Co8Au (I4/mmm), (001) surface, 5.3 Å film | HSE06 hybrid DFT (remark: doubtful: the run may have ended in a false, metastable or unconverged electronic or spin state) | WF 4.2 eV
w-boron nitride | HSE06+SOC | calculated maximum bandgap in the neighbourhood of the Fermi energy 6.530 eV | calculated ε(lowest unoccupied) − ε(highest occupied) 6.530 eV; vs expt.: BN (hexagonal, P63/mmc): band gap = 6.4 eV (approximate)
Cu₄Au₂Pt₃ (C2/m, no. 12) | PET-MAD-S 1.6 (machine-learned potential) | cell volume per atom 14 Å³/atom
In7As2Sb5 (P1), neutral As-on-Sb antisite (site 3 of 5), 42-atom cell, from the pure elements | r2SCAN meta-GGA | formation energy -0.2 eV
Ga₄IrFeY₂ (Amm2, no. 38), (110) surface plane, 8.9 Å film | r2SCAN+rVV10 (remark: not the ground state) | total magnetic moment per atom 0.3 μ_B/atom
InAl7N8 (Cm), neutral Al vacancy (site 4 of 5), 32-atom cell | DD-r2SCANH (remark: doubtful: the moment doesn't fit the electron count, so bands are partly filled on this k-mesh) | calculated maximum bandgap in the neighbourhood of the Fermi energy 1.447 eV | calculated ε(lowest unoccupied) − ε(highest occupied) 0.000 eV | total magnetization of the cell 1.5 μ_B | highest spin magnetic moment among all atomic sites 0.582 μ_B
Sn₆Cu₅Co (R3̄, no. 148), (112̄0) surface plane, 7.0 Å film | BEEF-vdW | electronic density of states near the Fermi level (within about 0.2 eV) 0.609 states/eV per atom
ordered In₀.₈Ga₀.₂As (I4̄, no. 82), neutral In monovacancy, 40-atom cell, from the pure elements | GGA-PBEsol | formation energy 3.3 eV